First-principles data

Calculations on CdMgSTe (space group Pmm2) with r²SCAN yield a theoretical band-gap energy of 1.5 eV. With HSE, we obtain for Ge₂Te₃ (space group R3̄m) a N(E) within ~0.2 eV of EF of 0.459 states/eV per atom.